We ran PBEsol+SOC on tetragonal NbCo2Cu intermetallic in P4/mmm, no. 123 (on the lattice of NbRh2Cu) and found that its density of states within about 0.2 eV of the Fermi level is 0.280 states/eV per atom and its largest spin moment on one atom is 0.000 μB.